{"compound": "ZrMoTe8", "space_group": "P422", "system": "(100) surface, 12.9 Å film", "method": "PBE", "work function [eV]": 4.73}
{"compound": "strontium hafnium zirconium oxide Sr4HfZr3O12", "space_group": "No. 83", "method": "PBE", "formation energy [eV/atom]": -3.50}